DFT results

Task: estimate the DFT-PBEsol result for RbNaSn2Cl6 (R3, rhombohedral) (in the unit cell of KNaSn2Cl6).
Answer: lowest optical phonon at the zone centre (negative if imaginary) 46.52 cm⁻¹, mean electronic relative permittivity 4.018, long-wavelength refractive index (mean over directions) 2.004 and birefringence (extraordinary less ordinary index) -0.011

Q: What does DFT-PBEsol give for CrS (P6_3/mmc, hexagonal) (remark: not the ground state)?
A: The lowest optical phonon at the zone centre (negative if imaginary) is 190.1 cm⁻¹.

Q: What does DFT (LDA) give for Ge2S2SeTe (P3m1, trigonal)?
A: The lowest optical phonon at the zone centre (negative if imaginary) is 13.49 cm⁻¹.

Task: estimate the PET-MAD-S 1.6 (machine-learned potential) result for Mo6RuAlC4 (P-6m2, hexagonal).
Answer: lowest optical phonon at the zone centre (negative if imaginary) 48.61 cm⁻¹